Calculated properties

Formula  Symmetry  System  Theory  Remark  Result
chalcopyrite BeSiAs2(110) surface  I-42d  film 15.1 angstroms in thickness  WC  -  IP 5.16 eV
monoclinic ordered Zr0.5Ti0.5O2(100) surface  C2/m  film 12.1 angstroms in thickness  WC  doubtful: it includes the strain energy of another functional's geometry  surface energy γ 0.82 J m⁻²
monoclinic GaAlSe3  Cm  -  vdW-DF  -  calculated lowest direct band-gap energy E_dir 1.132 eV
CaFCl  P63/mmc  (11-20) surface, 3.9 Å film  PBE+D3(BJ)  -  E_vac − E_CBM 2.75 eV